## CoPt3Cu2 (space group P3m1), -4.5% biaxial strain in the (11-20) plane
PBEsol results
density of states within about 0.2 eV of the Fermi level: 0.801 states/eV per atom
spin polarisation near the Fermi level: -35.91 %
largest spin moment on one atom: 1.764 μB
energy relative to the unstrained cell: 70.37 meV/atom
mean in-plane stress, positive in tension: -17.42 GPa

## Hf4ZrN5 (space group I4/mmm)
BLYP results
density of states within about 0.2 eV of the Fermi level: 0.314 states/eV per atom

## Ta3W4Ag (space group Pm), +1% uniaxial deformation along [010], cell otherwise fixed
PBEsol results
density of states within about 0.2 eV of the Fermi level: 0.713 states/eV per atom

## zinc-blende GaBi (space group F-43m)
PBEsol+SOC results
density of states within about 0.2 eV of the Fermi level: 0.122 states/eV per atom

## IrPtNi2Si4 (space group Pm), +2.4% isotropic strain within the (100) plane
PBEsol results
density of states within about 0.2 eV of the Fermi level: 0.339 states/eV per atom
energy relative to the unstrained cell: 15.68 meV/atom
mean in-plane stress, positive in tension: 7.189 GPa

## TaWS4 (space group P-6m2), -1% isotropic strain within the (0001) plane
PBE+D3(BJ) results
density of states within about 0.2 eV of the Fermi level: 0.382 states/eV per atom

## InFeO3 (space group P63/mmc)
SCAN results
density of states within about 0.2 eV of the Fermi level: 0.223 states/eV per atom
spin polarisation near the Fermi level: 33.36 %
largest spin moment on one atom: 4.069 μB

## B20 MnSi (space group P213), +1% isotropic strain within the (111) plane
LDA results
density of states within about 0.2 eV of the Fermi level: 0.714 states/eV per atom
spin polarisation near the Fermi level: -36.43 %
largest spin moment on one atom: 1.144 μB
experimental value: unstrained MnSi (cubic B20, P213): ordered moment = 0.4 μB (for Mn, helimagnetic ordered state)

## Pb4C3Ge (space group P-4m2)
r2SCAN+D3(BJ) results
remark: doubtful
density of states within about 0.2 eV of the Fermi level: 0.171 states/eV per atom

## GaAlNSb (space group P3m1)
WC results
remark: doubtful
density of states within about 0.2 eV of the Fermi level: 0.281 states/eV per atom

## ZnSiN2 (space group P-6m2)
PW91 results
density of states within about 0.2 eV of the Fermi level: 0.280 states/eV per atom
mean Fermi velocity: 4.849 10⁵ m/s

## WRh3 (space group P63/mmc)
PBE results
density of states within about 0.2 eV of the Fermi level: 0.743 states/eV per atom

## TaSiC2 (space group P63mc), +1.5% isotropic strain within the (0001) plane
PBEsol results
density of states within about 0.2 eV of the Fermi level: 0.344 states/eV per atom
energy relative to the unstrained cell: 6.418 meV/atom
mean in-plane stress, positive in tension: 6.160 GPa

## Zr2VWSe8, atomically thin sheet, constrained to the Zr2VWS8 lattice
PBEsol results
density of states within about 0.2 eV of the Fermi level: 0.588 states/eV per atom
spin polarisation near the Fermi level: 26.56 %

## CoNiGeSi (space group Pmn21), -2.4% isotropic strain within the (001) plane
PBE results
density of states within about 0.2 eV of the Fermi level: 0.399 states/eV per atom
energy relative to the unstrained cell: 13.15 meV/atom
mean in-plane stress, positive in tension: -6.975 GPa

## PdO (space group P42/mmc), constrained to the NiO lattice
LDA results
density of states within about 0.2 eV of the Fermi level: 0.115 states/eV per atom

## B2 AuMn (space group Pm-3m)
PBE results
remark: not the ground state
density of states within about 0.2 eV of the Fermi level: 0.568 states/eV per atom
mean Fermi velocity: 6.581 10⁵ m/s
spin polarisation near the Fermi level: -42.33 %
shear modulus (Hill average): 36.25 GPa
Young's modulus (Hill average): 98.55 GPa
elastic constant C11: 135.5 GPa

## rock-salt CdTe (space group Fm-3m)
MS2 results
density of states within about 0.2 eV of the Fermi level: 0.400 states/eV per atom
mean Fermi velocity: 5.410 10⁵ m/s

## TaSiCSn (space group Pmm2)
PBE results
density of states within about 0.2 eV of the Fermi level: 0.540 states/eV per atom
mean Fermi velocity: 3.782 10⁵ m/s

## HfN (space group P-6m2)
RPBE results
density of states within about 0.2 eV of the Fermi level: 0.808 states/eV per atom
mean Fermi velocity: 3.300 10⁵ m/s
shear modulus (Hill average): 132.2 GPa
Young's modulus (Hill average): 332.6 GPa
energy relative to the rocksalt structure: 377.2 meV/atom
Poisson's ratio (Hill average): 0.258
experimental value: HfN (cubic, Fm-3m): Poisson's ratio = 0.25; HfN (rock salt, Fm-3m): shear modulus = 174 GPa, Young's modulus = 411 GPa

## LaFeAl2O6 (space group Fm-3m)
r2SCAN results
remark: not the ground state; doubtful
density of states within about 0.2 eV of the Fermi level: 0.140 states/eV per atom
spin polarisation near the Fermi level: -96.61 %

## C15 YIr2, -1.5% biaxial (001) strain at constant perpendicular cell length
LDA (VWN) results
density of states within about 0.2 eV of the Fermi level: 0.576 states/eV per atom

## HfTaSe4, atomically thin sheet, under an in-plane biaxial strain of +1.5%
PBEsol+SOC results
density of states within about 0.2 eV of the Fermi level: 0.419 states/eV per atom

## PtGe2 (space group Pnnm), +4.5% shear strain between [010] and [100]
LAK results
density of states within about 0.2 eV of the Fermi level: 0.336 states/eV per atom